weberite-type Sm3TaO7 in C222_1 by r2SCAN -> G-modulus 82 GPa, Young's modulus 207 GPa